HSE06 on r2SCAN geometries predicts that an O atom (bonded to 1 Ga and 3 Zn; 3.00 Å from the defect) at an O vacancy with one H 4.0 Å away (charge -1; as H on metal; the missing O was bonded to 2 Ga and 2 Zn; the metals nearest to the vacant site are Ga at 1.3 Å, Zn at 1.8 Å, Zn at 2.1 Å, Zn at 3.2 Å and Zn at 3.4 Å) in amorphous Ga-Zn-O with Ga:Zn = 1:1 (remark: such values missed their lab check; a learned potential made the glass; metals trap two of the electrons) has a ¹⁷O quadrupole coupling constant (C_Q) of 3.83 MHz.
r2SCAN meta-GGA gives an O atom (bonded to 2 In and 2 Zn; 3.32 Å from the defect) at an O vacancy holding one H (charge +1; as H on metal; the missing O was bonded to 3 In and 1 Zn; nearest metals Zn at 1.9 Å, In at 2.1 Å, In at 2.2 Å, In at 2.8 Å and Zn at 3.0 Å) in amorphous In-Ga-Zn-O (In:Ga:Zn = 5:1:3) (remark: such values missed their lab check; a learned potential made the glass) a ¹⁷O quadrupole coupling constant (C_Q) of 2.55 MHz and an electric-field-gradient (EFG) asymmetry η of 0.30.
HSE06 on r2SCAN geometries gives an O atom (bonded to 2 Ga and 2 Zn; to 1 Ga and 2 Zn without the defect; 2.39 Å from the defect) at an O vacancy holding two H (charge 0; as two H on metals; the missing O was bonded to 1 Ga and 3 Zn; nearest metals Zn at 1.7 Å, Zn at 2.0 Å, Ga at 2.3 Å, Zn at 2.9 Å and Ga at 3.2 Å) in amorphous In-Ga-Zn oxide (In:Ga:Zn = 1:3:2) (remark: such values missed their lab check; a learned potential made the glass) a ¹⁷O quadrupole coupling constant (C_Q) of -1.43 MHz.
LAK on r2SCAN geometries gives an O atom (bonded to 2 In and 2 Zn; 3.26 Å from the defect) at an O vacancy (charge 0; the missing O was bonded to 1 In and 2 Zn; nearest metals In at 1.3 Å, Zn at 1.7 Å, Zn at 2.7 Å, Zn at 2.8 Å and Zn at 3.2 Å) in amorphous In-Ga-Zn oxide (In:Ga:Zn = 5:1:6) (remark: such values missed their lab check; a learned potential made the glass; includes a lasting rearrangement of the glass) a ¹⁷O quadrupole coupling constant (C_Q) of -3.20 MHz.
r2SCAN meta-GGA gives an O atom (bonded to 4 In; 3.19 Å from the defect) at an O vacancy (charge +2; the missing O was bonded to 2 In and 1 Ga; nearest metals Ga at 2.0 Å, In at 2.3 Å, In at 2.5 Å, Ga at 2.7 Å and In at 3.0 Å) in amorphous In-Ga oxide (In:Ga = 2:1) (remark: such values missed their lab check; a learned potential made the glass) a ¹⁷O quadrupole coupling constant (C_Q) of -2.25 MHz and an electric-field-gradient (EFG) asymmetry η of 0.84.
r2SCAN meta-GGA predicts that an O atom (bonded to 2 In and 2 Zn; 3.59 Å from the defect) at an O vacancy (charge +2; the missing O was bonded to 2 In and 1 Zn; nearest metals In at 2.1 Å, Zn at 2.4 Å, In at 3.0 Å, Zn at 3.0 Å and In at 3.2 Å) in amorphous In-Zn-O with In:Zn = 2:1 (remark: such values missed their lab check; a learned potential made the glass; includes a lasting rearrangement of the glass) has a ¹⁷O quadrupole coupling constant (C_Q) of 2.19 MHz and an electric-field-gradient (EFG) asymmetry η of 0.18.
LAK on r2SCAN geometries predicts that an O atom (bonded to 2 Ga and 2 Zn; 3.51 Å from the defect) at an O vacancy with one H 3.0 Å away (charge -1; as H on metal; the missing O was bonded to 2 Ga and 2 Zn; the metals nearest to the vacant site are Ga at 1.1 Å, Ga at 1.7 Å, Zn at 2.5 Å, Ga at 3.2 Å and Zn at 3.4 Å) in amorphous Ga-Zn-O with Ga:Zn = 2:1 (remark: such values missed their lab check; a learned potential made the glass; metals trap two of the electrons; includes a lasting rearrangement of the glass; the sign means little, as η is near 1) has a ¹⁷O quadrupole coupling constant (C_Q) of -2.23 MHz.
r2SCAN meta-GGA gives an O atom (bonded to 3 Ga at 1.82 to 2.01 Å) in amorphous In-Ga-Zn-O (In:Ga:Zn = 1:4:1) (defect-free, quenched sample 7) (remark: such values missed their lab check; a learned potential made the glass) a ¹⁷O quadrupole coupling constant (C_Q) of 4.97 MHz and an electric-field-gradient (EFG) asymmetry η of 0.41.
LAK on r2SCAN geometries gives an O atom (bonded to 3 In and 1 Zn; 3.36 Å from the defect) at an O vacancy holding one H (charge -1; as H on metal; the missing O was bonded to 3 In; nearest metals In at 1.9 Å, In at 2.0 Å, In at 3.4 Å, In at 3.5 Å and Zn at 3.5 Å) in amorphous In-Zn-O with In:Zn = 5:1 (remark: such values missed their lab check; a learned potential made the glass; it may ionize in a larger cell; metals trap two of the electrons, and in HSE06 such forms are almost never as stable as charge +1) a ¹⁷O quadrupole coupling constant (C_Q) of 2.22 MHz.
LAK on r2SCAN geometries gives an O atom (bonded to 2 In and 2 Ga; 2.92 Å from the defect) at interstitial H (charge -1; as H on metal; nearest metals Ga at 1.6 Å, In at 2.5 Å, Ga at 2.7 Å, Ga at 2.8 Å and In at 3.5 Å) in amorphous In-Ga-O with In:Ga = 1:2 (remark: such values missed their lab check; a learned potential made the glass; usually not the lowest form at this charge; includes a lasting rearrangement of the glass) a ¹⁷O quadrupole coupling constant (C_Q) of 3.57 MHz.
HSE06 on r2SCAN geometries predicts that an O atom (bonded to 1 In and 2 Ga; 3.23 Å from the defect) at an O vacancy holding two H (charge 0; as two H on metals; the missing O was bonded to 3 Ga; nearest metals Ga at 1.9 Å, Ga at 1.9 Å, Ga at 2.1 Å, Ga at 3.1 Å and Ga at 3.6 Å) in amorphous In-Ga-O with In:Ga = 1:5 (remark: such values missed their lab check; a learned potential made the glass) has a ¹⁷O quadrupole coupling constant (C_Q) of 5.21 MHz.
r2SCAN meta-GGA gives an O atom (bonded to 3 In and 1 Ga; 3.61 Å from the defect) at an O vacancy (charge 0; the missing O was bonded to 3 In and 1 Ga; nearest metals In at 1.7 Å, In at 2.0 Å, Ga at 2.4 Å, In at 2.7 Å and In at 3.6 Å) in amorphous In-Ga-O with In:Ga = 3:1 (remark: such values missed their lab check; a learned potential made the glass) a ¹⁷O quadrupole coupling constant (C_Q) of -2.91 MHz and an electric-field-gradient (EFG) asymmetry η of 0.67.
HSE06 on r2SCAN geometries predicts that an O atom (bonded to 1 In, 1 Ga and 1 Zn; to 1 In, 1 Ga and 2 Zn without the defect; 2.63 Å from the defect) at an O vacancy (charge +2; the missing O was bonded to 3 In and 1 Zn; nearest metals In at 2.2 Å, In at 2.4 Å, In at 2.4 Å, Zn at 2.9 Å and Ga at 3.5 Å) in amorphous In-Ga-Zn oxide (In:Ga:Zn = 2:1:1) (remark: such values missed their lab check; a learned potential made the glass; includes a lasting rearrangement of the glass) has a ¹⁷O quadrupole coupling constant (C_Q) of 5.37 MHz.
HSE06 on r2SCAN geometries gives an O atom (bonded to 2 In and 1 Ga at 1.85 to 2.16 Å) in amorphous In-Ga-Zn-O (In:Ga:Zn = 2:3:1) (defect-free, quenched sample 8) (remark: such values missed their lab check; a learned potential made the glass) a ¹⁷O quadrupole coupling constant (C_Q) of 5.04 MHz.
LAK on r2SCAN geometries predicts that an O atom (bonded to 1 Ga and 3 Zn; 2.98 Å from the defect) at an O vacancy (charge 0; the missing O was bonded to 4 Zn; nearest metals Zn at 1.6 Å, Zn at 1.7 Å, Zn at 1.9 Å, Zn at 2.4 Å and Zn at 3.1 Å) in amorphous Ga-Zn-O with Ga:Zn = 1:5 (remark: such values missed their lab check; a learned potential made the glass; the sign means little, as η is near 1) has a ¹⁷O quadrupole coupling constant (C_Q) of 2.77 MHz.
LAK on r2SCAN geometries gives an O atom (bonded to 2 In and 1 Ga; 2.66 Å from the defect) at an O vacancy (charge 0; the missing O was bonded to 2 In, 1 Ga and 1 Zn; nearest metals Ga at 1.4 Å, In at 2.0 Å, In at 2.2 Å, Zn at 2.6 Å and Ga at 3.2 Å) in amorphous In-Ga-Zn-O (In:Ga:Zn = 3:1:1) (remark: such values missed their lab check; a learned potential made the glass; it may ionize in a larger cell) a ¹⁷O quadrupole coupling constant (C_Q) of 5.02 MHz.